AlSb (space group F-43m), cleavage on the (110) plane; r²SCAN (remark: this method missed its lab check; leaves out plastic flow and lattice trapping); ideally brittle (Griffith) mode I toughness, minimised over crack front orientation 0.327 MPa m^0.5; highest mode-I Griffith critical stress intensity K<sub>G</sub> among all crack-front directions 0.35 MPa m^0.5